First-principles data

compound & space group & theory & result \\
\hline
orthorhombic In$_{4}$HfMg$_{2}$ & Cmmm, No. 65 & r²SCAN & average partial charge on magnesium by Bader partitioning 1.46 e; average partial charge on hafnium by Bader partitioning 0.91 e; average partial charge on indium by Bader partitioning -0.96 e \\
monoclinic LuGeO$_{3}$Cl & C2/m, No. 12 & r²SCAN & average partial charge on lutetium by Bader partitioning 2.21 e; average partial charge on germanium by Bader partitioning 2.54 e; average partial charge on oxygen by Bader partitioning -1.33 e; average partial charge on chlorine by Bader partitioning -0.77 e \\
K4ZnBi2 & No. 20 & r2SCAN+rVV10 & average partial charge on potassium by Bader partitioning 0.74 e; average partial charge on zinc by Bader partitioning -0.16 e; average partial charge on bismuth by Bader partitioning -1.40 e \\
orthorhombic GaZr$_{2}$Te & Cmcm, No. 63 & r2SCAN+rVV10 & average partial charge on zirconium by Bader partitioning 1.20 e; average partial charge on gallium by Bader partitioning -1.24 e; average partial charge on tellurium by Bader partitioning -1.17 e \\
Ca3Co(SeO3)4 & I41/a & r2SCAN+U & average partial charge on calcium by Bader partitioning 1.67 e; average partial charge on cobalt by Bader partitioning 1.38 e; average partial charge on selenium by Bader partitioning 2.03 e; average partial charge on oxygen by Bader partitioning -1.21 e \\
monoclinic C$_{18}$H$_{10}$S$_{2}$ & P2$_{1}$/c, No. 14 & r2SCAN+rVV10 & average partial charge on carbon by Bader partitioning -0.05 e; average partial charge on hydrogen by Bader partitioning 0.06 e; average partial charge on sulfur by Bader partitioning 0.19 e \\
Sr3Pd2Ge3 & Cmcm & r²SCAN & average partial charge on strontium by Bader partitioning 1.34 e; average partial charge on palladium by Bader partitioning -0.93 e; average partial charge on germanium by Bader partitioning -0.72 e \\
monoclinic Ni$_{6}$Ba$_{8}$N$_{7}$ & C2/c, No. 15 & r²SCAN & average partial charge on barium by Bader partitioning 1.28 e; average partial charge on nickel by Bader partitioning 0.05 e; average partial charge on nitrogen by Bader partitioning -1.51 e \\
tetragonal RhRuSrP$_{2}$ & I$\bar{4}$m2, No. 119 & r²SCAN & average partial charge on strontium by Bader partitioning 1.46 e; average partial charge on ruthenium by Bader partitioning -0.09 e; average partial charge on rhodium by Bader partitioning -0.29 e; average partial charge on phosphorus by Bader partitioning -0.54 e \\
monoclinic Sn$_{2}$Cu$_{2}$Y & P2$_{1}$/m, No. 11 & r²SCAN & average partial charge on yttrium by Bader partitioning 1.70 e; average partial charge on copper by Bader partitioning -0.52 e; average partial charge on tin by Bader partitioning -0.33 e \\
tetragonal NbScSb & I4/mmm, No. 139 & r²SCAN & average partial charge on scandium by Bader partitioning 1.44 e; average partial charge on niobium by Bader partitioning 0.27 e; average partial charge on antimony by Bader partitioning -1.71 e \\
LaNi3CuAl & P2/m & r²SCAN & average partial charge on lanthanum by Bader partitioning 1.41 e; average partial charge on nickel by Bader partitioning -0.78 e; average partial charge on copper by Bader partitioning -0.56 e; average partial charge on aluminum by Bader partitioning 1.48 e \\
trigonal AlYbLiF$_{6}$ & P$\bar{3}$1c, No. 163 & r²SCAN & average partial charge on lithium by Bader partitioning 0.92 e; average partial charge on ytterbium by Bader partitioning 1.73 e; average partial charge on aluminum by Bader partitioning 2.64 e; average partial charge on fluorine by Bader partitioning -0.88 e \\
monoclinic hafnium titanate & P2/c, No. 13 & r²SCAN & average partial charge on hafnium by Bader partitioning 2.76 e; average partial charge on titanium by Bader partitioning 2.34 e; average partial charge on oxygen by Bader partitioning -1.28 e \\
monoclinic SnCrF$_{4}$ & C2/c, No. 15 & r2SCAN+U & average partial charge on chromium by Bader partitioning 1.59 e; average partial charge on tin by Bader partitioning 1.68 e; average partial charge on fluorine by Bader partitioning -0.82 e \\
rhombohedral Pd$_{7}$Sr$_{3}$Si$_{2}$ & R$\bar{3}$m, No. 166 & r²SCAN & average partial charge on strontium by Bader partitioning 1.35 e; average partial charge on palladium by Bader partitioning -0.80 e; average partial charge on silicon by Bader partitioning 0.77 e \\